Simulation summary

When NiRhMo2 (space group I4/mmm) is calculated with MACE-MPA-0 (machine-learned potential), the formation energy from the elements is -0.1 eV per atom.
When substitutional Nb on the Ge site (NbGe) in alpha-GeSe (with 6.25% niobium) is calculated with LDA (remark: doubtful: the moment doesn't fit the electron count, so bands are partly filled on this k-mesh), the total magnetic moment per cell is 2.889 μB and the maximum spin magnetic moment on a single atom is 1.937 μB.
When AlPS4 (space group C2/m) is calculated with PET-OMat-S+D3(BJ) (machine-learned potential), the bulk elastic modulus is 34 GPa.
When Bi4Ir4TeS3 (space group R3) is calculated with PBEsol, the m_e* is 0.34 m0.
When substitutional S on the Se site (SSe) in NbCs2SeCl5 (space group I4mm) (1 in every 4 substituted) is calculated with DD-RSH-CAM, the calculated widest band gap in the vicinity of the Fermi level is 4.148 eV and the calculated gap between the highest occupied and lowest unoccupied levels is 4.148 eV.
When neutral interstitial O (O_i) in In3Na (space group Pm-3m) (32-atom simulation cell, In-rich chemical potentials) is calculated with MACE-MPA-0 (machine-learned potential), the ΔE_f is -2.4 eV.
When a (010) surface slab of Rh3Mn2Ge (around 13 Å in thickness, indices relative to the ordered structure's axes, outermost Mn exchanged for Fe) is calculated with PBEsol, the D(E) averaged from about 0.2 eV below to about 0.2 eV above E_F is 0.590 states/eV per atom, the spin polarisation near the Fermi level is 17.46 % and the maximum spin magnetic moment on a single atom is 3.683 μB.
We ran r2SCAN on Ag3Zr2 (space group I4/mmm) and found that its cell length a is 3.358 angstrom, its length of lattice vector c is 17.43 angstrom, its calculated density is 8.551 g/cc, its nearest-neighbor distance averaged over all atoms is 2.896 angstrom and its shortest nearest-neighbor distance is 2.840 angstrom.